Computed values

With r2SCAN-D4//ωB97X-D3(BJ), we obtain for an intermediate species in the vapor-phase ligand exchange of WBr5 with AlI3 producing WBr4I and AlBrI2 (doublet, with both the old and the new bonds) (remark: not checked against measurements; strong spin-orbit coupling is left out) a ΔH(298 K) relative to separated reactants of -81.4 kJ mol⁻¹.
Calculations on an In atom (with a share of the trapped electrons; neighbours O at 2.12, 2.14, 2.16 and 2.42 Å; nearest metal Ga at 2.80 Å; 2.63 Å from the defect) at interstitial H (charge -1; as a hydroxyl; nearest metals Zn at 2.4 Å, Zn at 2.5 Å, In at 2.6 Å, Ga at 2.9 Å and Ga at 3.3 Å) in amorphous multicomponent oxide with In, Ga and Zn cations in a mole ratio of 2:3:1 with DFT-r2SCAN (remark: a learned potential made the glass; metals trap two of the electrons, and in HSE06 such forms are almost never as stable as charge +1; includes a lasting rearrangement of the glass) yield a gain ΔNs in sphere-integrated s-state occupation, referenced to the same atom in the defect-free system of 0.05.